Computed values

Crystal, Symmetry, System, Method, Remark, Result
cubic MnTiF6, No. 225, "substitutional chlorine impurity at the fluorine site, 1-in-24 replacement", BEEF-vdW, doubtful: it includes the strain energy of another functional's geometry, substitution energy 2.51 eV
trigonal CaMgZn2Al2, No. 164, "neutral missing zinc atom, 36-atom supercell", v2-sregTM, -, density of states within about 0.4 eV of the Fermi level 0.399 states/eV per atom
MnFeAl, P4/nmm, -, PBEsol, -, elastic constant C13 147.8 GPa; elastic constant C33 254.8 GPa; elastic constant C44 158.0 GPa; largest spin moment on one atom 1.752 μB; Poisson's ratio (Hill average) 0.241; longitudinal speed of sound in a polycrystal 7.006 km/s
tetragonal MgBeSnPbAs4, No. 82, -, QSGW, -, calculated band gap 1.04 eV
2H-ScCuO2, No. 194, "substitutional silicon impurity at the oxygen site, x_Si = 25%", r²SCAN, -, lattice constant a 3.210 Å; lattice constant c 12.81 Å; mean distance from the doped site to its nearest neighbour 2.191 Å; change in volume per atom 12.41 %
Zr6C2N, -, "(101)-oriented slab, film thickness ca. 10 Å, Miller indices {301} in the underlying tetragonal lattice, Ge substitution at the outermost C positions", HSE12s, doubtful: this k-mesh is coarse for a metal, work function 4.82 eV
monoclinic Sr3Au2In7, No. 12, "substitutional gallium impurity at the indium site (7-fold site), 1-in-21 replacement", WC, -, density of states within about 0.4 eV of the Fermi level 0.412 states/eV per atom
X2-Sc2SiO5, -, -, r²SCAN, -, lattice constant a 13.70 Å; lattice constant b 6.436 Å; lattice constant c 9.978 Å
tetragonal VW2Ge3Si3, No. 107, -, PBEsol, without LO-TO splitting, highest zone-center phonon 404 cm⁻¹
trigonal Zr5Ge3O, No. 162, -, MS1, -, density of states within about 0.4 eV of the Fermi level 0.414 states/eV per atom
tetragonal MgHf4In5, No. 123, -, PBEsol, doubtful: the cell is unstable against strain in DFT, elastic constant C11 170.7 GPa; elastic constant C12 44.33 GPa; elastic constant C13 63.51 GPa; elastic constant C33 138.6 GPa; elastic constant C44 -20.83 GPa
monoclinic Cs4CdZnPb2, No. 12, "substitutional silver impurity at the cadmium site, 1-in-4 replacement", PBEsol, -, substitution energy 0.61 eV